Simulation summary

| Crystal | Space group | System | Theory | Remark | Result |
|---|---|---|---|---|---|
| adsorbed CH$_{2}$OH on Me-amd-precovered (3.1 nm⁻²) Ru(0001) | - | 1.59 nm² cell, Me-amd: N,N'-dimethylacetamidinate | rev-vdW-DF2 | this method missed its lab check on clean surfaces | formation energy (gas-phase references: CH$_{4}$, H$_{2}$O, H$_{2}$) 1.25 eV |
| the gas-phase protolysis B(CH3)2(OH) + H2O → B(CH3)(OH)2 + CH4 | - | - | PBE0-D3(BJ)//ωB97X-D3(BJ) | - | enthalpy of reaction at 298 K -127.1 kJ mol⁻¹ |
| the gas-phase addition MoO2Br2 + H2S → MoO(OH)(SH)Br2 | - | - | ωB97M-V//ωB97X-D3(BJ) | not checked against measurements | enthalpy of the singlet transition state relative to the separated reactants at 298 K 93.4 kJ mol⁻¹ |
| Ge(110) with one H on each top Ge atom | - | etch step Br2(g) → Br (on a further H) + Br (on the site's own Ge and its neighbour Ge), with the surface's Ge-Ge (the named bond) and Ge-Ge and Ge-H parted, which frees HBr (the first reaction of Br2 near the Ge-Ge back bond of (*Ge)(*GeH)GeBr2; once the site has reacted with 1 HBr), 1.36 nm² surface cell | rev-vdW-DF2//r2SCAN+rVV10 | r2SCAN+rVV10 missed its lab check on barriers; a lower path may exist; another bond may react more easily | E$_{a}$ from the adsorbed state 0.37 eV; transition-state energy vs. reactants at infinite separation -0.13 eV; reverse barrier 1.02 eV |
| monoclinic HfO2 | P21/c | Sr on Hf's site next to W on Hf's site, charge -2, spin 1, about C1 symmetry, nucleus: Hf with 7 O at 2.04 to 2.24 Å, 3.39 Å from the atom with the most spin | hybrid DFT (HSE06) | hardly checked against measurements for such a metal; the isotropic part lacks core polarization | ¹⁷⁷Hf isotropic hyperfine parameter a$_{iso}$ 8.47 MHz; dipolar ¹⁷⁷Hf hyperfine coupling constant T (A∥ = a$_{iso}$ + 2T) 0.25 MHz |
| amorphous oxide of Ga and Zn in the atomic ratio 1:2 | - | 24 Ga atoms, non-defective cell, melt-quench realization 6 | r2SCAN with semicore states | such values missed their lab check; a learned potential made the glass | avg. ⁷¹Ga QCC magnitude (C_Q, all sites) 17.2 MHz; average absolute nuclear quadrupole coupling constant (C_Q) of ⁷¹Ga for the 20 sites with 4-fold oxygen coordination 16.8 MHz; average absolute nuclear quadrupole coupling constant (C_Q) of ⁷¹Ga for the 4 sites with 5-fold oxygen coordination 18.9 MHz |
| GaF3(01-12) at its fivefold site | - | reaction Ga* + 3 F* + CO(g) → Ga vacancy + GaF3(CO)(g) at a top Ga atom (originally bonded to 5 F), 2.01 nm² cell | HSE06-D3(BJ)//r2SCAN+rVV10 | not checked against measurements | overall reaction energy per removed atom 3.68 eV |
| α-AlF$_{3}$(01$\bar{1}$2) at the hexacoordinated surface site | - | reaction Al* + F* + SiH4(g) → AlH* + SiH3F(g) at a top Al atom (originally bonded to 6 F), 1.92 nm² surface cell | rev-vdW-DF2//r2SCAN+rVV10 | not checked against measurements | ΔE$_{rxn}$ for the ligand-uptake step 0.71 eV |
| hydroxylated wurtzite ZnO(10-10), with 3.0 terminal OH, 3.0 bridging OH and 3.0 H2O per nm² | - | surface O atom (bonded to H and Zn, and to Ga of the adsorbate; donating an H bond to O; level with the adsorbate-free surface's top heavy atom) beside the adsorbed product of the step O-H* + GaMe3 → O-GaMe2* + CH4, coverage 0.75 per nm² | r2SCAN ΔSCF on r2SCAN+rVV10 geometries | its lab check passed, but had no case like this; the product may have lower forms | BE(O 1s) relative to E$_{vac}$ of the surface prior to adsorption (single-line experimental calibration) 535.94 eV; ΔBE(O 1s) vs. the substrate peak 0.99 eV; O 1s initial-state shift vs. the substrate line -0.09 eV; final-state (screening) contribution to the O 1s binding energy shift from the substrate line 1.08 eV |
| hydroxylated α-cristobalite SiO$_{2}$(101) (single silanols, 4.9 OH/nm²) | - | gain peak (mostly the antisymmetric C-H stretch of CH3 bonded to Al) in the infrared difference spectrum (after less before, reacting groups only, field normal to the surface, 20 cm-1 line width) of the step Hf-O-H* + AlMe3 → Hf-O-AlMe2* + CH4 (earlier: HfCl4 binds at O-H and loses Cl as HCl, then H2O replaces the grafted group's Cl with OH, releasing HCl (three times)), cell area 1.6 nm² | r2SCAN+rVV10 | not checked against measurements; the product may have lower forms | ΔI$_{IR}$ gained per cell (equal-height single line) 20 km/mol |
| H at an interstitial site in amorphous In-Sn-Zn oxide (In:Sn:Zn = 1:1:1 at. ratio) | - | sample #1 (150 atoms), Fermi level at the CBM, relative to ½H$_{2}$ | DD-PBE0 | a learned potential made the glass; not checked against measurements | E$_{f}$ at the most stable site (q = +1) -1.36 eV; lowest formation energy over sites at charge -1, considering only hydride configurations at -1 0.77 eV |
| reaction Ir(EtCp)(chd)* → Ir(EtCp)* + chd* on Ir(111) precovered with 5.0 O per nm² | - | 1.61 nm² cell, chd: 1,3-cyclohexadiene | r2SCAN+rVV10//rev-vdW-DF2 | the same calculation in rev-vdW-DF2 missed its lab check on clean surfaces' barriers; the path may rise further; any barrier to entering the layer is left out; only an estimate, as no saddle converged | E$_{TS}$ − E(gas-phase reactant) -1.63 eV |
| amorphous InGaZnO4 (cooled at 270 K/ps) | - | O atom (bonded to 3 In and 1 Ga; 3.01 Å from the defect) at an O vacancy with one H 3.6 Å away (charge -1; as H on metal; the missing O was bonded to 2 In and 1 Ga; the metals nearest to the vacant site are Zn at 1.5 Å, In at 1.9 Å, Zn at 2.1 Å, Zn at 2.6 Å and Ga at 3.0 Å) | DFT (r2SCAN) | such values missed their lab check; a learned potential made the glass; metals trap two of the electrons, and in HSE06 such forms are almost never as stable as charge +1; includes a lasting rearrangement of the glass | ¹⁷O quadrupole coupling constant (C_Q) 2.07 MHz; electric field gradient asymmetry parameter 0.78 |
| (0001) face of β-Si$_{3}$N$_{4}$ bearing 6.0 NH$_{2}$ and 6.0 NH per 100 Å² | - | reaction N-SiH2Cl* + N → N-SiHCl* + NH (hydrogen abstraction by a radical; following N-H* + SiH2Cl2 → N-SiH2Cl* + HCl; the grafted Si is bonded to one NH of the surface), 1.50 nm² supercell | r2SCAN+rVV10 | - | vacuum-referenced highest occupied level of the reacted slab once any volatile product has desorbed -4.78 eV; lowest unoccupied orbital energy of the slab on the vacuum scale after the step, once any gaseous product has left -2.63 eV; Δμ$_{z}$ per cell (z outward, surface after the step minus surface before, any gaseous product removed) -0.06 e Å |
| hafnium zirconium oxide (HfZrO$_{4}$) | Pc | N interstitial, spin magnetic moments of 1 and 0 μB in charge states +2 and +1, respectively, metastable in charge state +1 | DFT (r2SCAN) | such values missed their lab check | effective vibrational energy ħΩ of the charge +2 state along the +2/+1 configuration coordinate 36 meV; lattice relaxation energy in charge state +1, starting from the relaxed structure of charge state +2 1.62 eV; Huang-Rhys parameter for charge state +1, from the relaxed geometry of charge state +2 32; effective vibrational energy ħΩ of the charge +1 state along the +2/+1 configuration coordinate 46 meV; PL FWHM (0 K, electron capture, initial charge +2) 0.64 eV |
| a free-standing (010) film of 6 cation layers cut from polar orthorhombic (Pca21) ZrO2 | - | polar axis c, 2×1 cell, bare, doped with 1 Ge for Zr per 54 Å² cell, dopants in the second cation layer | r2SCAN on r2SCAN+rVV10 geometries | not checked against measurements | Ge dopant formation energy with rutile GeO$_{2}$ as source and monoclinic ZrO$_{2}$ as sink -0.094 eV per Ge; ΔE$_{vac}$(doped) − ΔE$_{vac}$(undoped) with ΔE$_{vac}$ taken as dopant-side face minus far face -0.28 eV |